LDA gives Cd4 Mg1 S4 Te1 in Imm2 (remark: doubtful: it includes the strain energy of another functional's geometry) an energy of mixing from MgCd4Te5 and MgCd4S5 in the Imm2 structure of 37.26 meV/atom.